Simulation summary

Within r2SCAN meta-GGA, triclinic AsBC39Si39 (No. 1) is found to have a D_calc of 3.29 g/cm3.